First-principles data

r²SCAN+rVV10 gives NaPdPSe4 [I4/mcm] an energy separation between the two highest valence bands of 0.49 eV.
r2SCAN gives monoclinic ordered Mg$_{0.5}$Zn$_{0.5}$GeO$_3$ [C2/c] an energy separation between the two highest valence bands of 0.00 eV.
r²SCAN+U predicts that BaNiF6 [R-3m] has an energy separation between the two highest valence bands of 0.00 eV.
r2SCAN predicts that BaCaHfSnO6 [F-43m] has an energy separation between the two highest valence bands of 0.00 eV.
r2SCAN predicts that tetragonal Na$_7$O$_2$I$_2$Cl [I4/mmm] has an energy separation between the two highest valence bands of 0.00 eV.
r²SCAN+rVV10 predicts that trigonal CaRe$_3$(OH)$_3$S$_4$·3H$_2$O [P-3] has an energy separation between the two highest valence bands of 0.00 eV.
r²SCAN+rVV10 gives trigonal AgInGa$_2$Br$_8$ [P-3] an energy separation between the two highest valence bands of 0.00 eV.
r²SCAN+rVV10 gives trigonal Mg$_2$SnBr$_6$ [P-31m] an energy separation between the two highest valence bands of 1.59 eV.
r2SCAN gives hexagonal ordered NaTa$_{0.5}$Nb$_{0.5}$Se$_2$ [P-6m2] an energy separation between the two highest valence bands of 0.59 eV.
r2SCAN gives trigonal RaHfTeO$_6$ [P-31c] an energy separation between the two highest valence bands of 0.14 eV.
r2SCAN gives orthorhombic Hf$_2$WO$_4$(PO$_4$)$_2$ [Pbcn] an energy separation between the two highest valence bands of 0.00 eV.
r²SCAN+rVV10 predicts that C8H3Cl2FN2 [P21/c] has an energy separation between the two highest valence bands of 0.00 eV.
r²SCAN+rVV10 gives triclinic Rb$_2$Ag$_2$ZrSeS$_3$ [P1] an energy separation between the two highest valence bands of 0.14 eV.
r²SCAN+rVV10 predicts that rhombohedral TlCu$_2$AsCl$_6$ [R-3] has an energy separation between the two highest valence bands of 0.00 eV.
r²SCAN+rVV10 gives orthorhombic Sr$_2$CaBi$_2$ [Ibam] an energy separation between the two highest valence bands of 0.01 eV.
r2SCAN predicts that orthorhombic SrNdAl$_3$O$_7$ [Cmm2] has an energy separation between the two highest valence bands of 0.05 eV.
r²SCAN+rVV10 gives rhombohedral H$_2$Si$_2$O$_3$ [R-3] an energy separation between the two highest valence bands of 0.36 eV.
r²SCAN+rVV10 gives RbCu2SbBr6 [R-3] an energy separation between the two highest valence bands of 0.00 eV.
r2SCAN gives trigonal NaLiPbF$_6$ [P-31c] an energy separation between the two highest valence bands of 0.00 eV.
r2SCAN predicts that Sm3(BO3)S3 [P-1] has an energy separation between the two highest valence bands of 0.16 eV.
r2SCAN predicts that tetragonal KNaLaTaO$_5$ [P4/nmm] has an energy separation between the two highest valence bands of 0.00 eV.
r2SCAN gives monoclinic ordered KHg$_{0.5}$Cd$_{0.5}$F$_3$ [P2$_1$/c] an energy separation between the two highest valence bands of 0.00 eV.
r2SCAN predicts that trigonal TlRaIO$_6$ [P312] has an energy separation between the two highest valence bands of 0.00 eV.
r²SCAN+U gives monoclinic Na$_2$Co(AsO$_4$)(CO$_3$) [P2$_1$/m] an energy separation between the two highest valence bands of 0.02 eV.
r2SCAN predicts that NaLa3GeS7 [P63] has an energy separation between the two highest valence bands of 0.00 eV.
r²SCAN+rVV10 predicts that monoclinic K$_3$Sm$_2$SbTe$_6$ [C2/m] has an energy separation between the two highest valence bands of 0.08 eV.
r²SCAN+rVV10 predicts that tetragonal Tl$_4$TeCl$_2$ [I-42d] has an energy separation between the two highest valence bands of 0.00 eV.
r²SCAN+rVV10 gives orthorhombic RbTlAu$_2$S$_2$ [Amm2] an energy separation between the two highest valence bands of 0.91 eV.
r²SCAN+rVV10 predicts that triclinic C$_{10}$H$_{28}$Cl$_2$N$_2$O$_2$S$_2$ [P-1] has an energy separation between the two highest valence bands of 0.34 eV.
r²SCAN+rVV10 gives Cs2TlCaCl5 [P4/mmm] an energy separation between the two highest valence bands of 0.38 eV.
r2SCAN predicts that cubic K$_4$H$_3$F [Pm-3m] has an energy separation between the two highest valence bands of 0.00 eV.
r2SCAN gives triclinic SrGa$_2$(SeO$_3$)$_4$ [P-1] an energy separation between the two highest valence bands of 0.02 eV.